Calculated properties

Crystal	Case	Functional	Remark	Result
an O vacancy with added NH near the interface of Al2O3 on Si(001)	0.2 Å into the amorphous Al2O3 from interface 1, the upper (001) face of Si against Al2O3	HISS	one site in one model; not checked against measurements	passivation reaction energy (negative if exothermic) exchanging atoms with N2 molecules and H2 molecules (Fermi level at mid-gap of Si) -2.16 eV; passivation reaction energy (negative if exothermic) from NH3, releasing H2 (Fermi level at mid-gap of Si) -0.93 eV
O vacancy with added NH near the interface of SiO2 on Si(001) (model 2)	depth in a-SiO2 = 1.4 Å, relative to interface 1	HISS	one site in one model; not checked against measurements	passivation reaction energy (negative if exothermic) exchanging atoms with N2 molecules and H2 molecules (Fermi level at mid-gap of Si) -2.48 eV; passivation reaction energy (negative if exothermic) from NH3, releasing H2 (Fermi level at mid-gap of Si) -1.25 eV
a Ge dangling bond (backed by two Ge and one O) with added NH2 near the interface of GeO2 on Ge(001)	0.8 Å into the Ge from interface 1	HISS	one site in one model; the site was built around H, so may be tight; a lower structure may be missing; the passivant also bonds to other atoms; its depth differs with its charge; not checked against measurements	passivation reaction energy (negative if exothermic) exchanging atoms with N2 molecules and H2 molecules (Fermi level at mid-gap of Ge) -2.05 eV; passivation reaction energy (negative if exothermic) from NH3, releasing 1/2 H2 (Fermi level at mid-gap of Ge) -0.82 eV